Within r²SCAN, a Zn atom (bonded to 4 O at 1.94 to 2.03 Å) in amorphous Ga-Zn oxide (Ga:Zn = 2:1) (defect-free, quenched sample 5) (remark: such values missed their lab check; a learned potential made the glass) is found to have an electric quadrupole interaction constant C_Q(⁶⁷Zn) of 10.9 MHz and an asymmetry η_Q of the quadrupole coupling tensor of 0.02.